[HSE06] RhCo2Pt (I-4m2), (100) surface, 5.5 Å film (remark: doubtful): spin polarisation near the Fermi level = -26.46 %
[HISS] InSbTe2 (R-3m), (10-10) surface, 3.8 Å film (remark: doubtful: it includes the strain energy of another functional's geometry): surface energy σ = 0.29 J/m^2
[HSE06] Ca2PdAu, film with its surfaces parallel to the (010) planes, about 9 Å thick (on the ordered crystal's own axes), with Cu for the outermost Au: theoretical E_gap = 0.00 eV
[SG4] NiAlGe (F-43m), (110) surface, 9.9 Å film (remark: doubtful): density of states within about 0.2 eV of the Fermi energy = 0.348 states/eV per atom
[PBEsol] Co5Ag3 (P2/m), neutral point defect V_Co (site 2 of 3), 32-atom cell, Ag-rich: formation energy E_f = 2.12 eV
[r2SCAN] Zr2AlN (C2/m): B0 = 146 GPa
[HSE06] UFeC2 (P4/nmm): density of states within about 0.4 eV of the Fermi energy = 0.442 states/eV per atom
[r2SCAN] TiMoSi (Pnma), (001) surface, 16.1 Å film: work function Φ = 4.43 eV
[HSE06+D3] HfS2Cl2 (C2/m), freestanding sheet, 2 layers: electron affinity = 3.98 eV
[PBEsol] GaTaO4 (I41md) (remark: without LO-TO splitting): highest phonon wavenumber at q = 0 (without LO–TO splitting) = 850 1/cm
[HSE03] Ga8N3P3Sb2 (P1): density of states within about 0.4 eV of the Fermi energy = 0.075 states/eV per atom
[mBEEF] cotunnite hafnium oxide, point defect Mo_Hf, 1 in 8: net magnetic moment of the simulation cell (spin only) = 2 μ_B, largest local magnetic moment (spin contribution) = 1.693 μ_B
[HSE06] potassium dichloroiodate (KICl2) (P6_3/mmc), (11-20) surface, 7.5 Å film: electron affinity = 3.22 eV
[r2SCAN] La3Ru2Sn7 (P2/m), point defect Pb_Sn (site 3 of 4), 1 in 14: lattice parameter along the a axis = 4.745 Å, b-axis length = 4.719 Å, c-axis lattice parameter = 14.19 Å, ⟨dNN⟩ (dopant site, 2-fold coordination) = 2.685 Å, relative change in volume per atom = 0.626 %
[PBEsol] tantalum digermanide (TaGe2) (P3_112), neutral point defect V_Ge, 27-atom cell: density of states within about 0.4 eV of the Fermi energy = 0.336 states/eV per atom
[r2SCAN] ordered InTa0.25Nb0.75O4 (C2): CBM effective mass = 3.56 m₀
[r2SCAN] SrSnS2 (Cm), (010) surface, 5.9 Å film: electron affinity = 1.87 eV
[TASK] β-OsP4 (P-1), (001) surface, 11.7 Å film: electron affinity = 4.32 eV
[MACE-MPA-0 (machine-learned potential)] ScCu5Ga6Si (P1), middle pair: defect–defect interaction energy (negative if attractive) = -0.109 eV
[r2SCAN] LaRh4In6 (I-42m), (001) surface, 14.9 Å film: density of states within about 0.2 eV of the Fermi energy = 0.497 states/eV per atom
[PBEsol] rhombohedral Ba2BiTaO6, point defect Zr_Ta, 1 in 4: substitution energy = 0.52 eV
[SevenNet-0 (machine-learned potential)] Nb2O2F3 (C2/c), (001) surface, 5.4 Å film: surface energy σ = 0.89 J/m^2
[HSE06] Y3ZnGa2 (P-3m1), (10-10) surface, 8.6 Å film: density of states within about 0.2 eV of the Fermi energy = 0.486 states/eV per atom
[SevenNet-l3i5 (machine-learned potential)] B3N2P (C222), point defect O_N (site 3 of 3), 1 in 8: substitution energy = -0.87 eV
[SCAN] LiSr4Nb3O12 (Im-3m) (remark: doubtful: it includes the strain energy of another functional's geometry): enthalpy of formation = -3.04 eV/atom
[HSE03] YCuPb (P6_3mc), (10-10) surface, 11.8 Å film (remark: doubtful: it includes the strain energy of another functional's geometry): surface energy σ = 1.34 J/m^2
[PBEsol] Ca2CoMoO6 (I4/m): magnetization M = 0.30 Bohr magnetons per atom
[HISS] Sc4Rh2CoPd (R-3m): theoretical E_gap = 0.00 eV
[HSE06] Pd5Au (C2/m), (100) surface, 4.5 Å film: theoretical E_gap = 0.00 eV
[HSE06] Zr2ZnPd8Ag (I4mm), middle pair (remark: doubtful: it includes the strain energy of another functional's geometry): defect–defect interaction energy (negative if attractive) = -1.022 eV
[r2SCAN+D3(BJ)] LiBaGaP2 (C2/m), (100) surface, 10.8 Å film: theoretical E_gap = 0.76 eV
[PET-OMat-S (machine-learned potential)] LuCr4Al8 (I4/mmm), neutral point defect Lu_Al (12-fold site), 26-atom cell, from the pure elements: formation energy E_f = 1.98 eV